Computed values

monoclinic GaInO4Zn (space group P2/m, No. 10), zinc–zinc defect pair (ZnGa–ZnGa), Ga and Zn ordered in rows, charge -1, spin 1/2, about Cs symmetry, nucleus: In with 6 O at 2.16 to 2.21 Å, 3.28 Å from the atom with the most spin by DD-PBE0 on HSE06 geometries (remark: the isotropic part lacks core polarization) → indium-115 isotropic HFC constant -13.0 MHz, ¹¹⁵In anisotropic HF coupling A_aniso (A∥ = A_iso + 2A_aniso) -0.06 MHz
bixbyite In2O3 (space group Ia-3), F on O's site next to Mg on In's site, charge +1, spin 1/2, on the In site with 6 O at a mean 2.18 Å, about C1 symmetry, nucleus: In with 5 O at 2.08 to 2.19 Å, 2.57 Å from the atom with the most spin by r2SCAN on HSE06 geometries (remark: the isotropic part lacks core polarization) → indium-115 isotropic HFC constant -215 MHz, ¹¹⁵In anisotropic HF coupling A_aniso (A∥ = A_iso + 2A_aniso) 1.18 MHz